According to r2SCAN+rVV10, Ag2SrSi2 (space group I4/mmm) has a calculated band gap of 0.00 eV.

According to DFT-HSE06, Ge4TeSe3 (space group Pmn21) has a calculated least direct gap of 0.94 eV and a calculated band gap with spin-orbit coupling of 0.82 eV.

At the DFT-r2SCAN level, Ir2ThCa2 (space group I4/mmm) shows a shear modulus of 19 GPa and a Young's modulus of 51 GPa.

According to r2SCAN+U, H in an interstitial position in FeMg7Si4O16 (space group P-1) has a binding energy of one added H atom of -2.40 eV, a volume that one added H atom takes up of 3.4 Å³ and a change of the cell's net moment with one H atom added of 1 μB.

At the DFT-r2SCAN level, Ga3Li3SiTe4S4 (space group P-4) shows a volume of 25.5 Å³ per atom.

At the DFT-r2SCAN level, ScMo2 (space group Fd-3m) shows an energy of formation of 0.02 eV per atom.

According to DFT-r2SCAN, RhNbO4 (space group I41md) has a net moment of 0.00 μB per atom.

At the r2SCAN+rVV10 level, Bi31GdO16Se32 (space group P4mm) shows a volume of 23.8 Å³ per atom.

At the DFT-r2SCAN level, the (0001) surface of Hf3Ta2Si3N (space group P63/mcm) shows a surface energy of 2.50 J/m².

According to DFT-r2SCAN, Al13Gd9Ca3Si7O44N4 (space group C2) has a shear modulus of 109 GPa and a Young's modulus of 272 GPa.

At the RPBE level, a GaZn3Ni4(101) slab (space group I4/mmm) (remark: relaxed again to a volume 9% larger than its try's) shows an adsorption energy of H by RPBE of -0.40 eV, an adsorption energy of CH3 by RPBE of 1.17 eV and an adsorption energy of H less that of CH3 by RPBE of -1.57 eV.

At the r2SCAN+U level, CoBi2O6 (space group P4_2/mnm) shows a net moment of 0.00 μB per atom.

According to DFT-r2SCAN, ordered Ga0.75Al0.25P (space group I-42m) has a shear modulus of 56 GPa and a Young's modulus of 139 GPa.

At the r2SCAN+rVV10 level, KSc2Zr2C3F2 (space group R-3m) shows a share of the equilibrium shape on its main form of face of 81 %, an elongation of the equilibrium shape of 1 and a sphericity of the equilibrium shape of 0.46.

According to r2SCAN+rVV10, a Zr9Sc4S24(0001) slab (space group P-31m) has an ionization potential of 6.11 eV.

At the DFT-r2SCAN level, PaK2SbO6 (space group Fm-3m) shows a shear modulus of 88 GPa and a Young's modulus of 224 GPa.